First-principles data

amorphous SiO2 with 4.1 OH/nm², band of the symmetric C-H stretch of CH2 bonded to two C (mixed with the symmetric C-H stretch of CH3 bonded to C; one mode per cell) at the reacting site after the step O-H* + O-Si(nPr)Cl2* → (O)2Si(nPr)Cl* + HCl (earlier: Si(nPr)Cl3 binds at O-H and loses Cl as HCl), 1.5 nm² supercell; PBEsol (remark: one small patch, and a learned potential made the glass; the product may have lower forms); mean length of the bonds involved in the stretch: 1.106 angstrom